Simulation summary

α-SiO2(0001) (quartz) with 9.7 geminal Si–OH groups per nm², Al atom (bonded to 3 C, and to O of the surface) of intact adsorbed AlEt3, at a coverage of 0.70/nm² by r²SCAN+rVV10 -> smallest bonded Al–C distance 1.98 Å, distance from Al to its farthest bonded C neighbor 2.00 Å, bond length between adsorbate Al and surface O 1.98 Å, vertical distance above the highest heavy atom of the adsorbate-free surface 2.0 Å